Simulation summary

crystal & symmetry & method & Gd 5d electron count per atom (filled states) & centre of gravity of the occupied Gd 5d states with respect to the Fermi energy [eV] & Gd 4f electron count per atom (filled states) & centre of gravity of the occupied Gd 4f states with respect to the Fermi energy [eV] & Al 3p electron count per atom (filled states) & centre of gravity of the occupied Al 3p states with respect to the Fermi energy [eV] \\
\hline
GdAl & Pbcm & r2SCAN & 2.2 & -1.61 & 7.0 & -5.35 & 2.3 & -2.21 \\